DFT results

Cd substituting for Mg in MgBeSi2P4 (space group I-4) (1 in 4) was studied in DFT-HSE06 (remark: doubtful: it includes the strain energy of another functional's geometry), where its substitution energy equals 0.90 eV.
Hg replacing Zn (next to 8 Hf, 1 Pt and 5 Zn) in Hf5PtZn4 (space group P4/mmm, tetragonal) (1-in-16 replacement) was studied in r2SCAN+SOC (remark: doubtful: it includes the strain energy of another functional's geometry), where its substitution energy equals 0.44 eV.
Within r2SCAN+D3(BJ)-ATM, Mg replacing Sc in Ga3RhSc3Si2 (space group P31m, trigonal) (1-in-9 replacement) is found to have a substitution energy of 1.52 eV.
Br substituting for Te in CoTe (space group P4/nmm) (1 in 16) was studied in MS1 (remark: doubtful: it includes the strain energy of another functional's geometry), where its substitution energy equals 0.83 eV.
Within rVV10, Br replacing S (site 2 of 4) in MnS4Sb2 (space group P-1, triclinic) (1-in-16 replacement) (remark: not the ground state) is found to have a substitution energy of 0.35 eV.
Hg replacing In (site 1 of 4) in Al3AsIn4P6 (space group R3m, rhombohedral) (1-in-12 replacement) was studied in SevenNet-l3i5 (machine-learned potential), where its substitution energy equals 0.89 eV.
Na replacing vanadium in AlB2-type B2V (space group P6/mmm, hexagonal) (1-in-8 replacement) was studied in DFT (LDA) (remark: doubtful: it includes the strain energy of another functional's geometry), where its substitution energy equals 3.71 eV.
Within DFT-PBEsol, Cd replacing Ga in Fe6GaV (space group P4/mmm, tetragonal) (1-in-4 replacement) (remark: doubtful) is found to have a substitution energy of 2.11 eV.
Si substituting for C in Na2MgC2O6 (space group R-3) (1 in 8) was studied in DFT-r2SCAN (remark: doubtful), where its substitution energy equals -2.35 eV.
Cs replacing Ba in BaPd5 (space group P6/mmm, hexagonal) (1-in-6 replacement) was studied in MACE-MPA-0 (machine-learned potential), where its substitution energy equals 2.83 eV.
Pd substituting for Ni in Hf3Fe2Ni (space group P4/mmm) (1 in 4) was studied in DFT-HSE06, where its substitution energy equals -0.62 eV.
Within PET-OMAD-S+D3(BJ) (machine-learned potential), Lu replacing Ag in chalcopyrite AgInTe2 (1-in-8 replacement) is found to have a substitution energy of -0.74 eV.
Within r2SCAN+D3(BJ)-ATM, Sc replacing Cd in chalcopyrite As2CdSi (1-in-8 replacement) is found to have a substitution energy of -0.57 eV.
Sn replacing In (site 5 of 5) in ordered In0.875Ga0.125Te (space group C2, monoclinic) (1-in-14 replacement) was studied in SOGGA, where its substitution energy equals 0.46 eV.
In substituting for Al (next to 4 N) in Al5N4As (space group Cm) (1 in 15) was studied in PET-MAD-S 1.6 (machine-learned potential), where its substitution energy equals 2.82 eV.
P replacing S (site 4 of 6) in S6Se2Sn3Zr (space group P3m1, trigonal) (1-in-18 replacement) was studied in r2SCAN+rVV10, where its substitution energy equals 2.29 eV.
Si replacing C in C2PtTi3 (space group P63/mmc, hexagonal) (1-in-16 replacement) was studied in BLYP (remark: doubtful: it includes the strain energy of another functional's geometry), where its substitution energy equals 3.58 eV.
Within DFT-r2SCAN, Al replacing Si (site 2 of 4) in Ni3Si8Ti (space group C2/m, monoclinic) (1-in-24 replacement) is found to have a substitution energy of -0.81 eV.
Cd substituting for Au in LaYAuSi3 (space group Fmmm) (1 in 4) was studied in DFT-r2SCAN, where its substitution energy equals 1.76 eV.
Within DFT-PBEsol, Ga replacing Mg in chalcopyrite As2MgSi (1-in-16 replacement) (remark: doubtful) is found to have a substitution energy of 1.41 eV.
Pb replacing Cd in chalcopyrite CdP2Sn (space group I-42d, tetragonal) (1-in-8 replacement) was studied in DFT-r2SCAN, where its substitution energy equals 1.66 eV.
Within DFT-HSE06, Pb substituting for Hf in HfNb3V2N6 (space group P3m1) (1 in 4) is found to have a substitution energy of 7.11 eV.
Rb replacing K in K2O6RuSc (space group Fm-3m, cubic) (1-in-8 replacement) was studied in DFT (LDA), where its substitution energy equals 0.24 eV.
Hf replacing Nb (site 1 of 3) in C6Nb3Si2W (space group P3m1, trigonal) (1-in-9 replacement) was studied in MACE-MPA-0 (machine-learned potential), where its substitution energy equals -0.43 eV.
Li substituting for Cu in ZrCuGaGe (space group P4/nmm) (1 in 8) was studied in PET-OMAD-S (machine-learned potential), where its substitution energy equals -0.10 eV.
As replacing Se in Pb4SSeTe2 (space group R-3m, rhombohedral) (1-in-4 replacement) was studied in optB88-vdW (remark: doubtful: it includes the strain energy of another functional's geometry), where its substitution energy equals 1.61 eV.
Within r2SCAN+SOC, Ga replacing Al in Al2B2Ru3 (space group Cmmm, orthorhombic) (1-in-10 replacement) (remark: doubtful: it includes the strain energy of another functional's geometry) is found to have a substitution energy of 0.94 eV.
Hf replacing Ru in B3Ru2 (space group P63/mmc, hexagonal) (1-in-16 replacement) was studied in DFT-PBEsol, where its substitution energy equals 0.98 eV.
Within DFT-HSE06, Lu replacing Pt in L12 Cu3Pt (1-in-8 replacement) is found to have a substitution energy of 0.50 eV.
Within DFT-r2SCAN, Be replacing Mg in Hg2MgTe3 (space group Imm2, orthorhombic) (1-in-5 replacement) is found to have a substitution energy of 1.35 eV.
Se replacing I in ILa5Sn3 (space group P63/mcm, hexagonal) (1-in-4 replacement) was studied in DFT-HSE06, where its substitution energy equals -1.83 eV.
Ti replacing Fe in Heusler Co2FeGe (space group Fm-3m, cubic) (1-in-8 replacement) was studied in MACE-MPA-0 (machine-learned potential), where its substitution energy equals -1.29 eV.